When an O vacancy with one H inside, in amorphous InMgO (cation ratio In:Mg = 5:1) (q = +1, d(H–In) = 2.00, 2.09, 2.37 Å, shortest d(H–O) = 2.62 Å) is calculated with DFT (r2SCAN) (remark: a learned potential made the glass; this method's wavenumbers just missed their lab check), the highest harmonic vibrational frequency of H is 1035 cm-1 and the Bader charge of H is -0.50 e.

We ran DFT (r2SCAN) on an O vacancy holding one H in amorphous In-Hf oxide (In:Hf = 5:1) (charge +1, with H bonded to In at 1.95 Å, Hf at 2.23 Å, In at 2.29 Å, and 2.35 Å from the nearest O) (remark: a learned potential made the glass; this method's wavenumbers just missed their lab check) and found that its highest harmonic vibrational frequency of H is 1237 cm-1 and its Bader charge of H is -0.55 e.

When V_O containing one H in amorphous In_1Ga_1Sn_1O_x (q = -1, H–Ga = 1.65 Å, H–In = 2.09 Å, nearest O at 2.62 Å from H) is calculated with DFT (r2SCAN) (remark: a learned potential made the glass; this method's wavenumbers just missed their lab check), the highest harmonic vibrational frequency of H is 1618 cm-1 and the Bader charge of H is -0.49 e.

When V_O containing one H in amorphous Ga_1Sn_2Zn_4O_x (H sitting 1.75 Å from the Sn it is bonded to, first O neighbour of H at 2.69 Å, defect in the -1 charge state) is calculated with DFT (r2SCAN) (remark: a learned potential made the glass; this method's wavenumbers just missed their lab check), the highest harmonic vibrational frequency of H is 1726 cm-1 and the Bader charge of H is -0.42 e.

We ran DFT (r2SCAN) on an O vacancy holding one H in amorphous Sn-Zn oxide (Sn:Zn = 2:1) (charge -1, with H bonded to Sn at 1.72 Å, Zn at 2.11 Å, and 2.59 Å from the nearest O) (remark: a learned potential made the glass; this method's wavenumbers just missed their lab check) and found that its highest harmonic vibrational frequency of H is 1766 cm-1 and its Bader charge of H is -0.39 e.